First-principles data

DFT-PBE predicts that Ge5Si9 (R3m) (uniaxial strain ∥ [0001]: -0.75%) has a volume of 21 Å³/atom.
DFT (LDA) gives B3N2P (Imm2) (uniaxial strain ∥ [100]: +1.6%) a volume of 8 Å³/atom.